gas-phase reaction Ru(EtCp)Et(CO)2 + H2 → Ru(EtCp)H(CO)2 + C2H6 by PBE0-D3(BJ) (remark: not checked against measurements) => heat of reaction at 298 K (ΔH, negative if exothermic) -85.3 kJ/mol, entropy of reaction at 298 K and 1 bar 41 J/(mol K)
gas-phase reaction AlMe2(OEt) → AlHMe2 + MeCHO by PBE0-D3(BJ) (remark: not checked against measurements) => heat of reaction at 298 K (ΔH, negative if exothermic) 205.0 kJ/mol, entropy of reaction at 298 K and 1 bar 157 J/(mol K)